Compound  Method  Remark  Result
single Ru adatom on a pseudomorphic Ru overlayer one atomic layer thick on Mo(110)  PBEsol  not checked against measurements; it may sink or react before it hops; probably depends on the cell's size; the added element's arrangement is assumed  adatom migration barrier for hopping in the most favourable direction 0.444 eV; activation energy for adatom hopping in the second easiest direction 0.584 eV; energy barrier for the exchange mechanism with a surface atom 0.096 eV
single Ru adatom on Sn-substituted Cu(111) (Sn in 1/4 of the top layer)  PBEsol  not checked against measurements; functionals disagree on its spin; the added element's arrangement is assumed  adatom migration barrier for hopping in the most favourable direction 0.552 eV; energy barrier for the exchange mechanism with a surface atom 1.056 eV
adsorbed Cu monomer on a pseudomorphic Re double layer on Ru(0001)  r²SCAN+rVV10  not checked against measurements; the added element's arrangement is assumed  adatom migration barrier for hopping in the most favourable direction 0.153 eV
adsorbed Mo monomer on the half-monolayer (2×1) phase of O on W(110) (O in threefold hollow sites)  rev-vdW-DF2  the same calculation in r2SCAN+rVV10 missed its lab check on barriers; the adatom is metastable, as it's lower once it enters or rearranges the surface; it may sink or react before it hops  adatom migration barrier for hopping in the most favourable direction 1.049 eV; activation energy for adatom hopping in the second easiest direction 1.578 eV